Computed values

In$_{4}$N$_{2}$PAs in #156
functional: r2SCAN meta-GGA
density of states within about 0.2 eV of the Fermi level: 0.093 states/eV per atom

Ca2Cu3AlGe4 in P-4m2
functional: r2SCAN meta-GGA
density of states within about 0.2 eV of the Fermi level: 0.247 states/eV per atom

LaYSbBi in R3m, +2% uniaxial strain along [11-20]
functional: GGA-PBEsol
density of states within about 0.2 eV of the Fermi level: 0.165 states/eV per atom
mean Fermi velocity: 5.990 10⁵ m/s
energy relative to the unstrained cell: 2.342 meV/atom
uniaxial stress, positive in tension: 1.193 GPa

BiVSe$_{4}$ in #12, using the BiTaSe$_{4}$ cell parameters
functional: rev-vdW-DF2
density of states within about 0.2 eV of the Fermi level: 0.692 states/eV per atom
spin polarisation near the Fermi level: 50.59 %
largest spin moment on one atom: 0.642 μB